Computed values

compound, space group, theory, magnetic moment per atom [μB/atom]
CaGeCl4, C2, vdW-DF-cx, 0.00
Yb4Sb2O, I4/mmm, r²SCAN+rVV10, 0.00